Computed values

Task: estimate the r2SCAN+rVV10 result for the interface between Sr (111) and Al-terminated V2AlC (0001) (211 MAX structure).
Answer: work of separation 1.50 J/m², work of adhesion (at most twice the metal's surface energy) 0.859 J/m², contact angle 0 degrees and spacing 2.82 Å